Calculated properties

Q: What does LAK give for orthorhombic FeVO₄ (Cmmm, no. 65)?
A: The net magnetization is 0.3 μB/atom.

Q: What does DFT-r2SCAN give for orthorhombic ZnCdCu₂F₈ (Cmme, no. 67)?
A: The net magnetization is 0.2 μB/atom.

Q: What does HSEsol give for cubic Sr₂CuWO₆ (Fm3̄m, no. 225)?
A: The net magnetization is 0.1 μB/atom.

Q: What does PBE+U give for monoclinic Cs₄Rb₂Fe₂O₅ (C2/m, no. 12)?
A: The net magnetization is 0.0 μB/atom.